- low-density non-crystalline InGaZnO4 (mass density 5.53 g/cm³), O atom (bonded to 3 In and 1 Zn; 3.37 Å from the defect) at interstitial H (charge -1; as H on metal; nearest metals Zn at 1.6 Å, Ga at 2.0 Å, Zn at 3.0 Å, Zn at 3.1 Å and In at 3.2 Å): r2SCAN (remark: such values missed their lab check; a learned potential made the glass; usually not the lowest form at this charge) ¹⁷O quadrupole coupling C_Q (eQV_zz/h) -2.00 MHz, electric field gradient asymmetry parameter 0.38